With rev-vdW-DF2, we obtain for CH3CH2CH2C adsorbed on Pt(111) a shortest bond from adsorbate C to surface Pt of 2.01 Å and a longest C-C bond length within the adsorbate of 1.54 Å.